Calculated properties

Within PBEsol, niobium arsenide (100) in I41md (slab thickness = 5.2 Å) is found to have a surface energy of 2.59 J/m².